| crystal | symmetry | case | functional | remark | result |
|---|---|---|---|---|---|
| GaIn$_2$B$_3$N$_3$P$_3$ | P31m, No. 157 | - | PBE+D3(BJ) | doubtful: it includes the strain energy of another functional's geometry | formation enthalpy -0.27 eV atom⁻¹ |
| Al$_3$InAsSb$_3$ | R3m, No. 160 | substitutional mercury on the indium site (Hg$_{\mathrm{In}}$), 1 in 4 | r2SCAN+rVV10 | doubtful: it includes the strain energy of another functional's geometry | ΔE$_{sub}$ 0.79 eV |